Calculated properties

r2SCAN+rVV10 run on SnLi₂S₃ in C2/m, no. 12 finished: ΔEf = -1.07 eV atom⁻¹